wurtzite aluminium nitride in P6_3mc, iron substituting for aluminum (FeAl), charge state +1, 4 unpaired electrons, free-carrier scattering neglected, defect concentration 1 × 10²⁰ cm⁻³; r2SCAN + T-matrix and Boltzmann transport (remark: this method missed its lab check on dopants that give free carriers; the defect's scattering is probably a little low; leaves out scattering by the defect's spin or reorientation; sensitive to a small gap between the defect's levels); average defect scattering rate of 2 THz phonons from the force-constant difference alone: 0.93 ns⁻¹; average defect scattering rate of 3 THz phonons from the force-constant difference alone: 4.8 ns⁻¹; average defect scattering rate of 4 THz phonons from the force-constant difference alone: 16 ns⁻¹; average defect scattering rate of 6 THz phonons from the force-constant difference alone: 74 ns⁻¹; average defect scattering rate of 8 THz phonons from the force-constant difference alone: 66 ns⁻¹; average defect scattering rate of 12 THz phonons from the force-constant difference alone: 69 ns⁻¹